Calculated properties

Compound  Space group  Functional  Calculated energy band gap [eV]
KBaHg6  P-6m2  r²SCAN  0.0